{"formula": "cubic Fe3Si", "sg": "Fm-3m, cubic", "case": "Hf_{Fe} center (next to 4 Fe and 4 Si), sublattice concentration 1/24", "xc": "r2SCAN-L", "near-Fermi-level density of states (DOS, window half-width ≈ 0.4 eV) [states/eV per atom]": 0.787, "spin polarisation near the Fermi level [%]": -26.86, "total spin moment ms of the cell [μB]": 44.81, "maximum site-projected spin moment [μB]": 2.535}
{"formula": "tetragonal La5Cu4P4O4Cl2", "sg": "I4/mmm, tetragonal", "case": "P_{Cl}^{0} center, relative to the pure elements, supercell of 38 atoms", "xc": "r2SCAN+SOC", "remark": "doubtful: it includes the strain energy of another functional's geometry", "formation enthalpy [eV]": 5.99}
{"formula": "orthorhombic LaCuO3 (010) surface", "sg": "Ama2, orthorhombic", "case": "6.3 Å thick", "xc": "DFT-PBEsol", "E_surf [J m-2]": 0.98}
{"formula": "monoclinic Pd4Au2Cu5 (100) surface", "sg": "C2/m, monoclinic", "case": "19.2 Å thick", "xc": "DFT (r2SCAN)", "remark": "doubtful", "near-Fermi-level density of states (DOS, window half-width ≈ 0.2 eV) [states/eV per atom]": 0.305}